MnKSb (P4/nmm, No. 129)
functional: GW (G0W0 from HSE06)
computed smallest direct gap: 1.800 eV

Pd$_{4}$Pt$_{3}$La$_{2}$ (Fmmm, No. 69)
functional: r²SCAN-L
DOS near E$_{F}$ (about ±0.2 eV): 0.434 states/eV per atom

FeNi7B4 (Cmm2), +4.5% shear strain between [001] and [010]
functional: HSE06
computed band gap E$_{g}$: 0.00 eV

PbNiBr$_{6}$ (R-3, No. 148)
functional: revPBE0
computed band gap E$_{g}$: 1.30 eV

Ga$_{3}$Cd$_{2}$ZnV (C2/m, No. 12)
functional: PBEsol
cell volume per atom: 17.4 Å³ per atom

PdNiMgSrSi$_{2}$ (P2/m, No. 10)
functional: HSE06
computed band gap E$_{g}$: 0.00 eV

Nb2Mo3Se10 (Cm), -3.6% biaxial strain in the (001) plane, other dimensions held
functional: r²SCAN+D3(BJ)
avg. NN distance r$_{NN}$: 2.525 angstrom
shortest Nb–neighbor distance in the first coordination shell: 2.523 angstrom
distance from Nb to its farthest first-shell neighbor: 2.603 angstrom

Zr$_{4}$HfInN$_{4}$ (Cm, No. 8)
functional: PBEsol
DOS near E$_{F}$ (about ±0.2 eV): 0.550 states/eV per atom

Sb$_{2}$S$_{3}$, sheet, +1.6% uniaxial strain along the shortest lattice vector
functional: HSE06@PBE
computed smallest direct gap: 2.060 eV

Ge$_{4}$Sb$_{2}$S$_{7}$ (R-3m, No. 166), uniaxially strained by -1% along [1-100]
functional: r²SCAN+rVV10
cell volume per atom: 21.2 Å³ per atom

ZnCu$_{2}$Si$_{2}$ (C2/m, No. 12)
functional: RPA@r²SCAN
heat of formation: 0.13 eV/atom

C$_{10}$H$_{10}$F$_{6}$BrN$_{2}$P (C2/m, No. 12)
functional: r²SCAN+D3(BJ)
remark: doubtful
hole effective mass (harmonic mean over directions): 2.470 m0

Al$_{8}$Ni$_{2}$Rh$_{4}$PtIr (Imm2, No. 44), uniaxially strained by -4.5% along [001]
functional: r²SCAN
cell volume per atom: 13.1 Å³ per atom

Ca2CrP3 (P-1)
functional: PBEsol
cell volume per atom: 19.2 Å³ per atom

HgSn$_{2}$PbTe$_{4}$ (Imma, No. 74), ordering with Imma symmetry, 46% of pairs unlike
functional: LDA
remark: doubtful: it includes the strain energy of another functional's geometry
energy difference ΔE with respect to the P2/m ordered configuration: 0.020 meV atom⁻¹

Ge2Sn2TeSSe2 (Cm, No. 8), under an applied pressure of 1 GPa
functional: rev-vdW-DF2
computed smallest direct gap: 0.502 eV

Pt$_{2}$Fe$_{5}$Mn (I4/mmm, No. 139), keeping the MnFe$_{5}$Co$_{2}$ lattice
functional: LAK
computed band gap E$_{g}$: 0.00 eV

Sn$_{4}$InNi$_{2}$Au (P-3m1, No. 164)
functional: PBEsol
cell volume per atom: 20.3 Å³ per atom

CdSrNa$_{2}$Sb$_{2}$ (P-4m2, No. 115)
functional: PBEsol
computed band gap E$_{g}$: 0.35 eV

Al$_{5}$Ni$_{3}$IrRu (P-1, No. 2), ordering with P-1 symmetry, 67% of pairs unlike
functional: PET-OMat-S (machine-learned potential)
VRH shear modulus G: 60.99 GPa
aggregate Young's modulus Y (VRH): 160.8 GPa
maximum zone-centre phonon frequency ω$_{max}$ of the modelled cell: 401.2 cm⁻¹
energy difference ΔE with respect to the Cm ordered configuration: 1.085 meV atom⁻¹
ν (Hill average): 0.318
polycrystalline longitudinal sound velocity: 5.610 km s⁻¹

CoMn$_{5}$ (P-62m, No. 189), [0001], [11-20] shear strain component = +4.5%
functional: LDA
DOS near E$_{F}$ (about ±0.2 eV): 1.259 states/eV per atom

CrInCs$_{2}$Cl$_{6}$ (Fm-3m, No. 225)
functional: r²SCAN+rVV10
remark: not the ground state; doubtful: it includes the strain energy of another functional's geometry
heat of formation: -1.81 eV/atom

TaTiPtSe6 (Cm, No. 8), under an applied pressure of 1 GPa
functional: HSE06
computed band gap E$_{g}$: 0.00 eV

C9H7N3OS (P-1)
functional: PBEsol+D3
computed smallest direct gap: 2.302 eV